Computed values

Task: estimate the r²SCAN result for B substituting for Si at the coincidence interface of C54 TiSi2(001) with Si-terminated 3C-SiC(111) (most stable site, one solute atom per 0.59 nm², matched at 3:7 surface cells, rotated by 10.7°, SiC strained by 1.6% and 1%, with a the shortest axis and c the longest) (remark: an idealized interface, with no sites tried inside the SiC).
Answer: minimum B-Si distance from the solute 2.01 Å, minimum B-Ti distance from the solute 2.15 Å, Bader charge of the B solute -1.98 e and Voronoi volume V$_V$ of solute B 12.2 Å3

Q: What does PBEsol on rescaled r2SCAN geometries give for a free-standing 0.53 nm thick (001) film of TiSi2 (Cmcm) (3 atomic layers)?
A: The g(E$_F$), electronic density of states per atom at the Fermi level is 0.495 states/(eV atom).

Task: estimate the harmonic transition-state theory on RPBE//rev-vdW-DF2 result for the reaction Hf(N(CH3)2)N* + H* → HfN* + HN(CH3)2* on Hf/N-terminated HfN(100) (remark: the program warned about an electronic state; the saddle is only one stage's, and another may be higher; DFT didn't follow the whole path).
Answer: log10 of the forward reaction rate per site in s⁻¹ at unit coverages and 200 °C -5.4, log10 of the forward reaction rate per site in s⁻¹ at unit coverages and 300 °C -2.1, log10 of the forward reaction rate per site in s⁻¹ at unit coverages and 400 °C 0.3 and log10 of the reverse rate constant in s⁻¹ at 300 °C, per site at unit coverages 7.6

Task: estimate the RPBE//r2SCAN+rVV10 result for the reaction SiMe3(NMe2) → SiMe3* + NMe2* (dissociative adsorption) on pristine Ag(111) surface (1.15 nm² surface cell) (remark: not checked against measurements).
Answer: ΔE$_{ads}$ before reaction (negative if bound) 0.62 eV and energy of the product relative to the separated reactants 2.39 eV

Q: What does r2SCAN+rVV10 give for layered hexagonal (held flat) AlN with Y on 16.7% of the cation sites (clamped to the wurtzite phase's (0001) plane at +2% biaxial strain, one quasi-random Al40Y8N48 cell) (remark: not checked against measurements)?
A: The lattice parameter a is 3.288 Å and the cell length c is 4.537 Å.

Q: What does r2SCAN+rVV10 give for the reaction Si(nBu)(OH)3 → C4H11O3Si* + H* (by O-H scission; Si(nBu)(OH)3 = butyltrihydroxysilane) on pristine Mo(110) (1.12 nm² supercell) (remark: not checked against measurements)?
A: The reaction energy from the separated reactants to the adsorbed products, with the surface annealed is -3.56 eV.

Task: estimate the LC-ωPBE-D3(BJ)/SMD//B3LYP-D4 result for Si–Ge bond cleavage in Si(GeH$_3$)(OH)$_2$-GeH$_3$ (SiGe cluster model) by HF with HCl in aqueous solution (reactants plus 3 explicit H2O, preformed etchant complex conc. 1 M, associative mechanism) (remark: this method missed its lab check; the change with temperature is unreliable; ωB97M-V's barriers for Ge and SiGe are far above those from measured etch rates).
Answer: log10 of the pseudo-first-order Eyring rate constant per bond in s⁻¹ at 80 °C and 1 mol/L preassociated etchant -2.6

Task: estimate the HSE06 on r2SCAN geometries result for a Zn atom (bonded to 5 O; 3.94 Å from the defect) at an O vacancy (charge 0; the missing O was bonded to 2 In and 1 Ga; nearest metals In at 1.5 Å, In at 1.6 Å, Ga at 2.9 Å, Ga at 3.1 Å and In at 3.4 Å) in a-InGaZnO (In:Ga:Zn = 3:1:2) (remark: such values missed their lab check; a learned potential made the glass; it may ionize in a larger cell; includes a lasting rearrangement of the glass).
Answer: C_Q(⁶⁷Zn) 27.2 MHz

Task: estimate the r2SCAN + defect scattering theory result for interstitial Cl in RhSi (P213) (remark: not checked against measurements; only the initial slope, as a whole at.% may add far less; may not be converged with the cell's size; a host atom left its site as it relaxed).
Answer: residual resistivity per atomic percent in the dilute limit 712 μΩ cm per at.%

Task: estimate the HSE06 result for Se on O's site in MgO (Fm-3m) (remark: the host's gap may be too narrow).
Answer: trap level E$_t$ − E$_v$ (+/0) 1.05 eV and trap depth E$_c$ − E$_t$ (+/0) 5.49 eV

Q: What does HSE06 ΔSCF on r2SCAN+rVV10 geometries give for a C atom (in a molecule with no bond to the surface; bonded to 2 H and 2 C; C-C 1.52 Å) of intact adsorbed butanal on (101)-oriented α-cristobalite SiO$_2$ with a single-silanol surface concentration of 4.9 × 10¹⁴ cm⁻² (surface coverage 0.61 nm⁻²) (remark: not checked against measurements; at best metastable, as a reacted form is lower)?
A: The core-level C 1s binding-energy shift (relative to C bonded to 2 H and 2 C in gaseous butanal, 1.52 and 1.52 Å from its heavy neighbours) is -0.10 eV.

Task: estimate the ωB97X-D3(BJ) result for gaseous SrBr2⁻ (doublet, anion of: strontium dibromide).
Answer: zero point energy (ZPE) 0.027 eV

Task: estimate the HISS result for a Si dangling bond (back-bonded to two Ge and one O) near the HfO$_2$/SiO$_2$/Si$_{0.75}$Ge$_{0.25}$(001) interface with Si$_{0.75}$Ge$_{0.25}$ strained to Si (0.4 Å into the Si0.75Ge0.25 from interface 4, the lower (001) face of Si0.75Ge0.25 against SiO2, total charge 0, reaction: Si• + H2O → Si-OH + H) (remark: one path at one site in one model; the molecule starts bonded to another atom; the released atom ends up bonded, not free; more than one step, with one saddle converged; not checked against measurements).
Answer: barrier for the forward reaction 1.96 eV

Task: estimate the rev-vdW-DF2 result for a van der Waals stack of 4 WSe$_2$ layers ordered AbA, BcB, CaC, AbA from the bottom up (notation starts at the bottom, capitals mark anions, charge added by symmetric dual gating, carriers thermalized at 300 K, structure kept fixed) (remark: not checked against measurements).
Answer: fraction of the doped electrons in layer 1 from the bottom at n = 0.3×10¹³ cm⁻² 0.29, fraction of the doped electrons in layer 2 from the bottom at n = 0.3×10¹³ cm⁻² 0.40, fraction of the doped electrons in layer 3 from the bottom at n = 0.3×10¹³ cm⁻² 0.24, fraction of the doped electrons in layer 4 from the bottom at n = 0.3×10¹³ cm⁻² 0.07, fraction of the doped electrons in layer 1 from the bottom at n = 1×10¹³ cm⁻² 0.29 and fraction of the doped electrons in layer 2 from the bottom at n = 1×10¹³ cm⁻² 0.37

Task: estimate the r2SCAN-D4//ωB97X-D3(BJ) result for gaseous CoOI2 (name: diiodooxocobalt) (remark: not checked against measurements; an electronic state is unsure; not a one-electron transition, so may not be a spectrum's first strong band; probably a little low, as the bonds to iodine come out too short).
Answer: VDE of the anion 4.02 eV

Task: estimate the HSE06+D3(BJ)//r2SCAN+rVV10 result for W_6 on single-layer WS$_2$ (no reaction with the surface) (remark: the same calculation in r2SCAN+rVV10 missed its lab check).
Answer: energy of the heaped or upright form less the flat-lying form -2.88 eV